Computed values

Task: estimate the PET-OMAD-S (machine-learned potential) result for Ag₈Sn (space group I4/mmm).
Answer: E_form 0.0 eV per atom

Q: What does PET-OMat-S (machine-learned potential) give for NbAu₄ (space group I4/m)?
A: The E_form is -0.1 eV per atom.